Computed values

eulytite (Bi4Si3O12); a calculation of effective masses (r2SCAN on HSE06's structure, without spin-orbit coupling); absolute CBM offset between spin channels 0.00 eV; energy of the next band above the CBM at the same k-point, relative to the CBM 0.18 eV; minimum splitting between the top two valence bands near the VBM 0.00 eV; minimum eigenvalue of the hole effective-mass tensor 1.87 m0; m_h* along the heaviest direction 1.87 m0; absolute VBM offset between spin channels 0.00 eV
K6Ta4O13 (P4/mmm); a calculation of effective masses (r2SCAN on HSE06's structure, without spin-orbit coupling); absolute CBM offset between spin channels 0.00 eV; energy of the next band above the CBM at the same k-point, relative to the CBM 2.02 eV; minimum splitting between the top two valence bands near the VBM 0.00 eV; minimum eigenvalue of the hole effective-mass tensor 1.44 m0; absolute VBM offset between spin channels 0.00 eV; vertical energy spacing from the valence band edge to the next band below 0.02 eV
NaLi5MgTe4 (Pmmn); r2SCAN meta-GGA; absolute CBM offset between spin channels 0.00 eV; energy of the next band above the CBM at the same k-point, relative to the CBM 0.01 eV; minimum splitting between the top two valence bands near the VBM 0.00 eV; minimum eigenvalue of the hole effective-mass tensor 0.84 m0; m_h* along the heaviest direction 1.69 m0; absolute VBM offset between spin channels 0.00 eV
kyawthuite (BiSbO4) (C2/c); a calculation of effective masses (r2SCAN on HSE06's structure, without spin-orbit coupling); absolute CBM offset between spin channels 0.00 eV; energy of the next band above the CBM at the same k-point, relative to the CBM 0.74 eV; minimum splitting between the top two valence bands near the VBM 0.10 eV; minimum eigenvalue of the hole effective-mass tensor 0.96 m0; m_h* along the heaviest direction 17.26 m0; absolute VBM offset between spin channels 0.00 eV
BN (R3m); a calculation of effective masses (r2SCAN on HSE06's structure, without spin-orbit coupling); absolute CBM offset between spin channels 0.00 eV; energy of the next band above the CBM at the same k-point, relative to the CBM 1.59 eV; minimum splitting between the top two valence bands near the VBM 0.00 eV; minimum eigenvalue of the hole effective-mass tensor 0.73 m0; m_h* along the heaviest direction 1.30 m0; absolute VBM offset between spin channels 0.00 eV
Be2Si3CN4 (Cmc21); a calculation of effective masses (r2SCAN on HSE06's structure, without spin-orbit coupling); absolute CBM offset between spin channels 0.00 eV; energy of the next band above the CBM at the same k-point, relative to the CBM 1.41 eV; minimum splitting between the top two valence bands near the VBM 0.59 eV; minimum eigenvalue of the hole effective-mass tensor 0.30 m0; absolute VBM offset between spin channels 0.00 eV; vertical energy spacing from the valence band edge to the next band below 0.68 eV